Simulation summary

Crystal; Symmetry; System; Functional; Shortest Pt–Pt distance [Å]
Au₅PtSb₆Sn₆; P1; middle pair; r²SCAN; 4.762
Nb6PtB7; C2/c; far pair; r²SCAN; 4.338